DFT results

Crystal  Case  Theory  Remark  Shift of the vacuum level from the unmodified surface (against the potential deep in the slab) [eV]
HCl/a-InGaZnO₄ (coverage 7.7 nm⁻², clean starting surface)  1.16 nm^2 surface supercell  r2SCAN+rVV10  a rebuilt layer, which a real surface needn't reach; one patch of a glass that a learned potential made  0.45